Simulation summary

With r2SCAN+rVV10, we obtain for a top Hf atom (originally bonded to 5 F and 1 O) carrying 1 H (the surface has 1 F fewer) on amorphous HfO2 with 6.7×10¹⁴ F atoms/cm² (cell area 1.19 nm²) (remark: one patch of a glass that a learned potential made; the surface is metastable, as it has a lower form) a Bader charge on Hf of 2.73 e, an outward relaxation of the Hf atom of -0.07 Å, a shortest Hf-surface bond distance, d_min of 1.97 Å and a residual coordination number of the Hf atom to the surface of 4.